DFT results

We ran HSE06 on an O vacancy with added S near the interface of SiO2 on the polar faces of 4H-SiC (0.9 Å into the amorphous SiO2 from interface 1, the Si face, (0001), of 4H-SiC against SiO2) (remark: one site in one model; its rebonding leaves an atom further out short of a bond) and found that its net spin moment (charge state +2) is 0.00 μB, its length of the S atom's shortest bond, to C (charge state +2) is 1.903 Å and its intrinsic atomic orbital (IAO) charge of the S atom (charge state +2) is 0.05 e.